DFT results

## free-standing (100) slab of polar orthorhombic (Pca21) HfO₂ with 6 cation layers, polar along c, each face carrying 2 NH₃ per 25 Å² surface cell
one-shot HSE06 on r2SCAN+rVV10 orbitals and geometries results
remark: this method missed its lab check; it may have no barrier to the lower form; sensitive to the arrangement of H; only metastable; the k-mesh can miss a band edge
ionisation energy (from the bulk band edge, mean of both faces): 5.48 eV

## m-ZrO₂ (1̄11) slab in vacuum (P21/c, 2 cation layers), equilibrium in-plane lattice, per-area values based on the as-cut area, adsorbate-free
HSE06 on r2SCAN+rVV10 geometries results
remark: not checked against measurements; the k-mesh can miss a band edge
ionisation energy (mean of both faces): 7.93 eV
electron affinity (mean of both faces): 2.34 eV
computed band gap (counting any surface states): 5.59 eV